Hf4NiGe [I422, tetragonal] by PBEsol => C44 57.40 GPa, direction-averaged ω_p 3.105 eV, Drude plasma frequency for light polarized in the basal plane 2.757 eV, free-carrier plasma energy in the c direction 3.704 eV, direction-averaged ρλ 13.38 10⁻¹⁶ Ω m², resistivity–mean free path product in the basal plane 14.69 10⁻¹⁶ Ω m²
In2TaNbO8 [P2, monoclinic] by PBEsol+DMFT => largest long-lived d-shell local moment in the paramagnetic state 0.050 μ_B, maximum instantaneous local moment of a d shell 1.355 μ_B
Rh2MgIn [P4/mmm, tetragonal] by HSE06 => near-Fermi-level density of states (DOS, window half-width ≈ 0.2 eV) 0.269 states/eV per atom, average Fermi velocity 7.715 10⁵ m/s, Hill shear modulus 82.56 GPa, aggregate Young's modulus Y (VRH) 208.9 GPa, C11 239.8 GPa, C12 102.7 GPa
Nb2C [P-3m1], +2.4% biaxial strain in the (10-10) plane by PBEsol (remark: without LO-TO splitting) => highest-frequency Γ mode without LO–TO splitting 673 cm-1
TiVPd2Si4 [P4/mmm, tetragonal] by optB86b-vdW => calculated E_gap 0.00 eV
ScHfAg4 [P4/mmm, tetragonal] by SOGGA => volume per atom 17.8 Å^3/atom
Ti3RuRh2 [P4/mmm, tetragonal] by r²SCAN+rVV10 => near-Fermi-level density of states (DOS, window half-width ≈ 0.4 eV) 1.022 states/eV per atom
In3AlNSb3 [Cm, monoclinic] by r2SCAN => near-Fermi-level density of states (DOS, window half-width ≈ 0.2 eV) 0.298 states/eV per atom
SrCuIn2Ge [I4mm, tetragonal], in the unit cell of SrAuIn2Ge by optB88-vdW => calculated E_gap 0.00 eV
Hg3MgSSe3 [Pm, monoclinic] by HSE06 => calculated E_gap 0.67 eV
NaInGeO4 [I-4, tetragonal] by PBEsol => softest optical mode frequency at q = 0 (negative if unstable) 129.9 cm-1, average ε_∞ 3.134, n_avg (long-wavelength limit, mean over directions) 1.770, birefringence (n_e − n_o) 0.075
RbIrSe2 [R-3m, rhombohedral] by PBEsol => C13 37.25 GPa, C33 70.91 GPa, C44 31.41 GPa, Poisson's ratio ν_H in the Hill approximation 0.265, aggregate compressional wave velocity V_P 3.756 km s⁻¹, transverse sound velocity v_t of the polycrystalline aggregate 2.123 km s⁻¹